Computed values

DFT (r2SCAN) gives a vacancy of O in alpha-Al2O3 in R-3c (charge 0, atom: Al with 5 O at 1.87 to 2.05 Å, 1.8 Å from the defect) (remark: the vacancy's electrons may be shared out unevenly) an Al Bader charge q (ground state) of 1.83 e and a Bader charge difference Δq of Al (defective minus pristine crystal) of -0.68 e.